First-principles data

rev-vdW-DF2 predicts that Ti(N(CH3)2)2Cl2 adsorbed on Al-terminated Al3Ti(110) precovered with 2.9 N(CH3)2 per nm² (cell cross-section 1.4 nm^2) (remark: the layer rearranges into a higher form than its reference, and a lower one may exist) has an intra-adsorbate Ti–C bond length of 2.63 angstrom and a longest Ti-Cl bond length in the adsorbate of 2.61 angstrom.